reactant complex of the gas-phase abstraction Pt(CH3)2(cod) + Cl → Pt(CH2)(CH3)(cod) + HCl, doublet; cod: 1,5-cyclooctadiene | ωB97X-D3(BJ) | r_C–H (bond cleaved in the reaction) 1.10 angstrom | MBO(C–H) for the bond broken during the reaction 0.94 | Cl-H bond distance (bond that forms during the reaction) 2.91 angstrom | MBO(Cl–H) for the bond formed during the reaction 0.00
Cl + Zn(C2H5)2 → HCl + Zn(C2H4)(C2H5) (abstraction, gas phase) | ωB97X-D3(BJ) | d(C-H) for the reacting bond of reactant 1 1.10 angstrom | MBO of the reacting C–H bond in reactant 1 0.98 | atomic charge of Zn in the first reactant from Hirshfeld population analysis 0.48 e | Hirshfeld partial charge on C at the reaction center of the first reactant -0.14 e
transition state of the gas-phase abstraction Ir(EtCp)(cod) + CH3 → Ir(cyclo[C(CH2CH2)CHCHCHCH])(cod) + CH4, doublet path; cod: 1,5-cyclooctadiene | ωB97X-D3(BJ) | bond-breaking C···H distance 1.33 angstrom | order of the breaking carbon-hydrogen bond from Mayer analysis 0.53 | C-H distance (forming bond) 1.37 angstrom | Mayer's bond order for the nascent carbon-hydrogen bond 0.54
reactant complex of the gas-phase abstraction Ru(dmbd)(CO)3 + NH2 → Ru(CH3C(CH2)C(CH2)CH2)(CO)3 + NH3, doublet; dmbd: 2,3-dimethylbutadiene | ωB97X-D3(BJ) | r_C–H (bond cleaved in the reaction) 1.10 angstrom | MBO(C–H) for the bond broken during the reaction 0.95 | N-H bond distance (bond that forms during the reaction) 2.64 angstrom | MBO(N–H) for the bond formed during the reaction 0.00
product-complex minimum on the gas-phase potential energy surface for Si(OCH3)3(CH2CH2CH3) + Si(O)(OSiH3)3 → Si(OCH3)3(CH2CH2CH2) + Si(OH)(OSiH3)3, doublet; second reactant: a molecular model of a non-bridging oxygen, which is an Si-O radical; surface modeled: silica | ωB97X-D3(BJ) | r_C–H (bond cleaved in the reaction) 3.31 angstrom | MBO(C–H) for the bond broken during the reaction 0.00 | O-H bond distance (bond that forms during the reaction) 0.98 angstrom | MBO(O–H) for the bond formed during the reaction 0.91
gaseous CH2CHOH | PBE0-D3(BJ) | d(C-H) 1.08 angstrom | C-C distance 1.33 Å | d(C-O) 1.35 angstrom | d(O-H) 0.96 angstrom
pre-reaction complex for the gas-phase abstraction reaction Al(CH3)3 + H → Al(CH2)(CH3)2 + H2, doublet state | ωB97X-D3(BJ) | r_C–H (bond cleaved in the reaction) 1.09 angstrom | MBO(C–H) for the bond broken during the reaction 0.95 | internuclear distance R(H–H) of the bond created by the reaction 3.02 angstrom | bond order (Mayer) of the H-H bond created by the reaction 0.00
the reactant complex of the gas-phase abstraction Ir(EtCp)(chd) + H → Ir(cyclo[CH2CHCHCHCHCH])(EtCp) + H2, doublet; chd: 1,3-cyclohexadiene | ωB97X-D3(BJ) | r_C–H (bond cleaved in the reaction) 1.10 angstrom | MBO(C–H) for the bond broken during the reaction 0.92 | internuclear distance R(H–H) of the bond created by the reaction 2.16 angstrom | bond order (Mayer) of the H-H bond created by the reaction 0.00
product-complex minimum on the gas-phase potential energy surface for SiCl3(CH2CH2CH3) + Si(O)(OSiH3)3 → SiCl3(CHCH2CH3) + Si(OH)(OSiH3)3, doublet; second reactant: a molecular model of a non-bridging oxygen, which is an Si-O radical; surface modeled: silica | ωB97X-D3(BJ) | r_C–H (bond cleaved in the reaction) 3.20 angstrom | MBO(C–H) for the bond broken during the reaction 0.00 | O-H bond distance (bond that forms during the reaction) 0.96 angstrom | MBO(O–H) for the bond formed during the reaction 0.90
reactant complex of the gas-phase abstraction Ir(MeCp)(chd) + H → Ir(cyclo[C(CH2)CHCHCHCH])(chd) + H2, doublet; chd: 1,3-cyclohexadiene | ωB97X-D3(BJ) | r_C–H (bond cleaved in the reaction) 1.10 angstrom | MBO(C–H) for the bond broken during the reaction 0.96 | internuclear distance R(H–H) of the bond created by the reaction 5.34 angstrom | bond order (Mayer) of the H-H bond created by the reaction 0.00
the transition state of the gas-phase abstraction Ir(EtCp)(cod) + CH3 → Ir(cyclo[C(CHCH3)CHCHCHCH])(cod) + CH4, doublet path; cod: 1,5-cyclooctadiene | ωB97X-D3(BJ) | bond-breaking C···H distance 1.29 angstrom | order of the breaking carbon-hydrogen bond from Mayer analysis 0.54 | C-H distance (forming bond) 1.41 angstrom | Mayer's bond order for the nascent carbon-hydrogen bond 0.50
the transition state of the gas-phase abstraction SiH3N(CH3)2 + CH3 → SiH3N(CH2)(CH3) + CH4, doublet path | ωB97X-D3(BJ) | bond-breaking C···H distance 1.28 angstrom | order of the breaking carbon-hydrogen bond from Mayer analysis 0.60 | C-H distance (forming bond) 1.45 angstrom | Mayer's bond order for the nascent carbon-hydrogen bond 0.45
gaseous CH3Br | PBE0-D3(BJ) | d(C-H) 1.08 angstrom | d(C-Br) 1.93 angstrom
gaseous CH3I | PBE0-D3(BJ) | d(C-H) 1.08 angstrom | d(C-I) 2.13 angstrom
the gas-phase abstraction SiH2Cl2 + CF3 → SiHCl2 + CHF3 | ωB97X-D3(BJ) | length of the new carbon–hydrogen bond in the second reaction product 1.10 angstrom | C-H Mayer BO (bond formed, product 2) 0.99 | Hirshfeld partial charge q(C) in the second product 0.21 e
reactant complex of the gas-phase abstraction Ir(MeCp)(cod) + H → Ir(cyclo[CH2CH2CHCHCH2CHCHCH])(MeCp) + H2, doublet; cod: 1,5-cyclooctadiene | ωB97X-D3(BJ) | r_C–H (bond cleaved in the reaction) 1.10 angstrom | MBO(C–H) for the bond broken during the reaction 0.94 | internuclear distance R(H–H) of the bond created by the reaction 5.16 angstrom | bond order (Mayer) of the H-H bond created by the reaction 0.00